According to r2SCAN meta-GGA, Ba2Sc7Hf2In3C3O2 [P4mm, no. 99] has a mass density of 5.86 g/cm3, a signed distance to the hull of all other phases (positive above) of 100 meV atom⁻¹, a cohesive energy of 5.45 eV atom⁻¹ and a DOS at the Fermi level of 0.34 per eV per atom.
At the r2SCAN meta-GGA level, Ti3AlGeSi4 (1 5 1) [Cmcm, no. 63] shows a specific surface energy of 1.7 J m⁻².
At the r2SCAN meta-GGA level, AlCr2VO6 [R3, no. 146] shows a maximum on-site magnetic moment of 2.38 μB, a net magnetization of 0.00 T and an E(lowest non-FM order) − E(FM) of -39 meV per magnetic atom.
At the HSE06 hybrid DFT level, BeGaSiN3 [Pna2_1, no. 33] shows a calculated minimum direct band gap of 5.69 eV, a calculated band gap including spin-orbit coupling of 5.69 eV, a mass density of 4.47 g/cm3 and a signed distance to the hull of all other phases (positive above) of 34 meV atom⁻¹.
At the r2SCAN meta-GGA level, the (11-22) surface of Mn2SnO6 [P-31m] shows a specific surface energy of 1.5 J m⁻².
According to r2SCAN meta-GGA, PtCuBe2 (1 1 1) [P4/mmm, no. 123] has a specific surface energy of 1.7 J m⁻².
At the BEEF-vdW, on RPBE's structures level, Sr3Ir8Ge7Si (0 0 1) [Amm2, no. 38] shows a BEEF-vdW hydrogen adsorption energy E_ads of -0.23 eV, a CO adsorption energy (BEEF-vdW) of -0.09 eV and a ΔΔE_ads(H − CO) from DFT with BEEF-vdW of -0.14 eV.
According to r2SCAN meta-GGA, Mg6SbPN2 [Fm-3m] has a mean atomic volume of 15 A^3/atom.
In experiments on Cr2GeC (P63/mmc), the Young's modulus is 208 GPa (211 MAX phase). At the r2SCAN meta-GGA level, Cr2GeC MAX phase [P63/mmc] shows an elastic modulus (E) of 192 GPa.
According to r2SCAN meta-GGA, BaSrCaH4Cl2 [P4/nmm, no. 129] has a calculated bandgap of 2.0 eV.
According to GGA-PBEsol, CsNi12CuZn9As2 [P4/mmm] has a shear elastic modulus of 48 GPa and an elastic modulus (E) of 123 GPa.
According to r²SCAN+rVV10, CaMgCo2Si2 [P4/nmm, no. 129] has a bulk modulus B0 of 61 GPa.
At the r2SCAN meta-GGA level, K6FeSi8 [P-1, no. 2] shows a mass density of 1.87 g/cm3, a signed distance to the hull of all other phases (positive above) of 134 meV atom⁻¹ and a cohesive energy of 3.18 eV atom⁻¹.
At the r²SCANh level, Sr24MnNbW6N32 [Cm, no. 8] (spin polarisation off) shows a mass density of 5.14 g/cm3.
According to r²SCAN+rVV10, CaBe2P2 [P-3m1] has a shear elastic modulus of 66 GPa and an elastic modulus (E) of 159 GPa.
According to HSE06, as a correction to r²SCAN+rVV10, Cu2BeSiS4 (1 1 0) [I-4, no. 82] (against: water) (remark: a learned potential puts a cut that couldn't be used 0.14 J/m² lower) has an ionisation potential at the HSE06 level of 6.10 eV and a depth of the HSE06 conduction band minimum below the vacuum level of 3.11 eV.
According to r2SCAN meta-GGA, Ni3AuN [P6_3/mmc, no. 194] has a shear elastic modulus of 56 GPa and an elastic modulus (E) of 154 GPa.
According to r2SCAN meta-GGA, ThFe2Ga2C [P4/mmm, no. 123] has an E_form of -0.3 eV atom⁻¹.
According to r2SCAN meta-GGA, Cu2ZnSiO4 (1 1 0) [I-42d, no. 122] has an electron work function of 4.8 eV.
According to r2SCAN meta-GGA, HfTi2N3 [Pnma, no. 62] has a shear elastic modulus of 179 GPa and an elastic modulus (E) of 442 GPa.
According to r2SCAN meta-GGA, Li2WO4 [I-4, no. 82] has a bulk modulus B0 of 35 GPa.
At the r²SCAN+rVV10 level, Y4ZrN4F2 [P-3m1, no. 164] shows a shear elastic modulus of 93 GPa and an elastic modulus (E) of 226 GPa.
At the r²SCAN+rVV10 level, CsAsO3 [P2_1/c, no. 14] shows a mean atomic volume of 20 A^3/atom.
According to r²SCAN+rVV10, Th3PaC4 [P4/mmm, no. 123] has a mean atomic volume of 18 A^3/atom.